Calculated properties

Formula, Space group, Case, Method, Remark, Result
UPt2Sn, P6_3/mmc, -, BEEF-vdW, -, net moment 0.59 μB/atom
Pd2Si3, P6_3/mmc, -, DFT-HSE06, -, energy of formation -0.36 eV/atom
Ge9Si2C, P3m1, -, MACE-MPA-0 (machine-learned potential), -, shear modulus (Hill average) 39.48 GPa; Young's modulus (Hill average) 99.87 GPa; elastic constant C11 125.0 GPa; elastic constant C12 47.92 GPa; elastic constant C13 35.44 GPa; elastic constant C33 149.8 GPa
CuV2Se6, C2/m, -, rev-vdW-DF2, -, volume 20.0 Å³/atom
TiFePd2, I4/mmm, -, PBEsol+DMFT, -, largest lasting moment of a d shell in the paramagnet 2.377 μB; largest instantaneous moment of a d shell 2.628 μB
Ga2B2NAs3, Amm2, -, vdW-DF3-opt1, -, density of states within about 0.2 eV of the Fermi level 0.124 states/eV per atom
Zr2NbB6, R-3m, -, PBEsol+DMFT, -, largest lasting moment of a d shell in the paramagnet 0.000 μB; largest instantaneous moment of a d shell 1.675 μB; mass enhancement of the quasiparticles 1.030
HfNbInC, P-3m1, -, DFT-HSE06, -, calculated band gap 0.00 eV
BaZnCd6, P4/mmm, -, DFT-r2SCAN, -, calculated band gap 0.00 eV
Mg5CuIn, P4/mmm, -, DFT-r2SCAN, -, density 3.415 g/cm³; mean distance to the nearest neighbour 2.805 Å; lattice constant a 4.508 Å; lattice constant c 7.174 Å; mean distance from the Cu site to its 8 nearest neighbours 2.688 Å
C5FeSe5, C2/c, -, rVV10, -, volume 24.3 Å³/atom
orpiment (As2S3), P2_1/c, -1% isotropic strain within the (010) plane, r²SCAN+D3(BJ), doubtful: the result may have an error that comes from the set-up or the analysis, hole mass (harmonic mean over directions) 1.083 m_e
Cu4Ba2SrCaBi4, C2/m, -, TM, -, density of states within about 0.4 eV of the Fermi level 0.216 states/eV per atom
AuZn2Sn, P4/mmm, -, DFT (LDA), doubtful: it includes the strain energy of another functional's geometry, energy of formation 0.01 eV/atom
Cd5HgS3Te3, Cm, -, DFT-HSE06, -, calculated smallest direct gap 1.107 eV
BaSnCl4, P4/mmm, -, DFT-HSE06, -, calculated smallest direct gap 4.551 eV; shear modulus (Hill average) 10.06 GPa; Young's modulus (Hill average) 27.58 GPa; elastic constant C11 51.35 GPa; elastic constant C12 32.75 GPa; elastic constant C13 21.55 GPa